optB88-vdW//r2SCAN+rVV10 run on SiOCH, modeled as methylated amorphous SiO2 with 2.8 Si-CH3 and 1.4 OH per nm², reaction O-H* + SiMe3(NMe2) → O-SiMe3* + HNMe2 (SiMe3(NMe2) = (dimethylamino)trimethylsilane), 1.45 nm² cell (remark: r2SCAN+rVV10 missed its lab check on barriers; one patch of a glass that a learned potential made; the slab may have a lower form) finished: activation barrier (from the adsorbed state) = 0.49 eV, transition-state energy (relative to the separated reactants) = -0.49 eV
HSE06-D3(BJ)//r2SCAN+rVV10 with a ωB97M-V cluster correction run on (100) silicon with a 2×1 dimer reconstruction and every dimer atom singly H-terminated, etch step (*O)2(*SiH)SiF + HF(g) → (*O)(*SiH)SiF2 + *OH (HF breaking the Si-O back bond; O inserted in two of its back bonds), 1.18 nm² cell (remark: r2SCAN+rVV10 missed its lab check on barriers) finished: activation barrier (from the adsorbed state) = 0.95 eV, transition-state energy (relative to the separated reactants) = 0.62 eV, reverse barrier = 1.10 eV